{"compound": "AgBiOSe", "space_group": "P4/nmm", "system": "neutral Se vacancy, 32-atom cell, from the pure elements", "method": "DFT-HSE06", "remark": "doubtful: it includes the strain energy of another functional's geometry", "formation energy [eV]": 1.78}
{"compound": "Ta₂VC₂Si", "space_group": "I4mm", "system": "neutral Ta vacancy (5-fold site), 30-atom supercell, referenced to the pure elements", "method": "DFT-PBEsol", "formation energy [eV]": 4.81}
{"compound": "MgZn4S3Te2", "space_group": "Cm", "system": "neutral Cu interstitial, 30-atom cell, from the pure elements", "method": "DFT-r2SCAN", "formation energy [eV]": 2.02}
{"compound": "V₆WMo", "space_group": "Amm2", "system": "neutral vanadium vacancy (site 2 of 4), 32-atom supercell, referenced to the pure elements", "method": "MACE-MPA-0 (machine-learned potential)", "formation energy [eV]": 3.08}
{"compound": "SrCu₃O₄", "space_group": "Cmmm", "system": "neutral Sr vacancy, 32-atom supercell, referenced to the pure elements", "method": "MACE-MPA-0 (machine-learned potential)", "formation energy [eV]": 5.88}
{"compound": "Rh₂AgGa₂", "space_group": "P4/mbm", "system": "neutral Ga vacancy, 30-atom supercell, referenced to the pure elements", "method": "DFT-r2SCAN", "formation energy [eV]": 2.62}
{"compound": "LuScTa₂O₈", "space_group": "C2", "system": "neutral Lu interstitial, 24-atom supercell, referenced to the pure elements", "method": "MACE-MPA-0 (machine-learned potential)", "formation energy [eV]": 2.29}
{"compound": "BaCuSn", "space_group": "P6₃/mmc", "system": "neutral Ba vacancy, 24-atom supercell, referenced to the pure elements", "method": "DFT-r2SCAN", "formation energy [eV]": 3.76}